Calculated properties

Q: What does rev-vdW-DF2 on r²SCAN+rVV10 geometries give for one F guest atom on free-standing monolayer 1H-WSe2 with a top-and-bottom pair of V_Se (closest possible) (remark: r2SCAN+rVV10 missed the one such barrier measured; bonds of the sheet break open; partly strain, at r2SCAN+rVV10's lattice constant)?
A: The saddle-point energy for passage through the sheet relative to the isolated atom is -1.96 eV, the permeation transition-state energy relative to ½ F2 is -0.78 eV and the energy relative to an adatom on the pristine sheet, at the transition state for passing through is -0.02 eV.